## layered hexagonal phase of AlN containing calcium at 16.7% and silicon at 16.7% of the cation sites, constrained to stay flat, clamped to the wurtzite phase's (0001) plane at -1% biaxial strain, one quasi-random Al32Ca8Si8N48 cell
r²SCAN+rVV10 results
ECN of N: 3.1
average bond length of N: 1.815 Å

## rock salt GaN with Be on 8.33% of the cation sites and Hf on 8.33% of the cation sites, stress-free, one quasi-random Ga40Be4Hf4N48 cell
r²SCAN+rVV10 results
ECN of N: 5.2
average bond length of N: 2.066 Å

## cation-anion co-doped bulk Al₀.₇₅Sc₀.₂₅N in the graphite-like hexagonal phase (sheets held planar, Hf replacing 4.17% of cations and C replacing 4.17% of anions), stress-free, one quasi-random Al34Sc12Hf2C2N46 cell
r²SCAN+rVV10 results
ECN of N: 4.5
average bond length of N: 2.005 Å
ECN of C: 4.9
average bond length of C: 2.034 Å

## sphalerite-type Al₀.₇₅Sc₀.₂₅N with 2.08% Be occupancy of the cation sites and 2.08% O occupancy of the anion sites, stress-free, one quasi-random Al35Sc12BeN47O cell
r²SCAN+rVV10 results
ECN of N: 3.8
average bond length of N: 1.927 Å
ECN of O: 2.7
average bond length of O: 1.861 Å